Task: estimate the GGA-PBEsol result for vanadium iridium nitride (V3IrN) in Pm-3m, cubic (in the unit cell of Fe3IrN).
Answer: electronic density of states near the Fermi level (within about 0.2 eV) 0.705 states/eV per atom

Q: What does r²SCAN give for Ta3Fe2Cu in P4/mmm?
A: The electronic density of states near the Fermi level (within about 0.2 eV) is 0.715 states/eV per atom, the spin polarisation of the electronic states near the Fermi level is 47.54 % and the maximum local spin moment is 1.649 μ_B.

Task: estimate the SCAN result for strontium tungsten oxide (Sr2WO4) in I4/mmm, tetragonal.
Answer: electronic density of states near the Fermi level (within about 0.2 eV) 0.309 states/eV per atom

Task: estimate the GGA-PBEsol result for zinc nitride (Zn3N2) in R-3c, rhombohedral.
Answer: electronic density of states near the Fermi level (within about 0.2 eV) 0.049 states/eV per atom